| Compound | Space group | Functional | Remark | E_f [eV/atom] | measured |
|---|---|---|---|---|---|
| NbS2IBr | P-1 | DFT-LDA | doubtful: it includes the strain energy of another functional's geometry | -1.06 | - |
| Tl2BaSe4 | Cccm | r²SCAN+D3(BJ) | doubtful: it includes the strain energy of another functional's geometry | -0.90 | - |
| Pd4NbMo | Pmmm | HSE06 hybrid DFT | doubtful: it includes the strain energy of another functional's geometry | -0.33 | - |
| ordered Pt2Si0.5Ge0.5 | Imma | r2SCAN meta-GGA | - | -0.45 | - |
| Au2Bi2O2SSe | P4mm | SevenNet-0+D3(BJ) (machine-learned potential) | - | -0.62 | - |
| chalcopyrite CuInSe2 | I-42d | HSE06 hybrid DFT | - | -0.60 | formation enthalpy = -200 kJ/mol, or -0.52 eV/atom |
| In4YLa3O12 | Pm | SevenNet-0 (machine-learned potential) | - | -2.55 | - |
| Mg2ZnCdSn2O8 | Imm2 | SevenNet-l3i5 (machine-learned potential) | - | -1.86 | - |